Simulation summary

## Co8YLaB2 (P6/mmm)
r²SCAN results
n(Co 3d) per atom summed over filled states: 7.8
centroid of the occupied Co 3d PDOS (EF = 0): -2.38 eV
n(B 2p) per atom summed over filled states: 2.7
centroid of the occupied B 2p PDOS (EF = 0): -4.19 eV

## SnTi2Mg (P4/mmm)
r²SCAN results
E_f: -0.21 eV per atom

## Sc11Fe4Ga9 (Cmmm)
r²SCAN results
average Bader charge of Sc: 1.40 e
average Bader charge of Fe: -1.16 e
average Bader charge of Ga: -1.19 e

## UBaTe6 (P2_1/c)
r2SCAN+rVV10 results
Te–Te nearest-neighbor distance: 2.86 angstrom
U–Te nearest-neighbor distance: 3.12 angstrom
Ba–Te nearest-neighbor distance: 3.51 angstrom